Simulation summary

ωB97M-V//ωB97X-D3(BJ) gives gaseous Y(OH)(OiPr)2 (name: hydroxodiisopropoxoyttrium) an Y 5s character of the excess-electron orbital in the relaxed anion of 45 %, an Y 4d character of the excess-electron orbital in the relaxed anion of 17 %, a fraction of the relaxed anion's excess-electron orbital outside the occupied free-atom shells of 35 % and an RMS radius of the excess-electron orbital in the relaxed anion of 2.9 Å.